DFT results

Q: What does r2SCAN+rVV10 give for a potassium substitutional on magnesium (KMg) in ordered Mg0.5Zn0.5Se (P-4m2, tetragonal) (an ordered alloy) (remark: this charge state isn't settled)?
A: The nearest-neighbour K–Se distance, charge state 0 is 2.86 angstrom and the off-center distance of the K dopant, charge state 0 is 0.46 angstrom.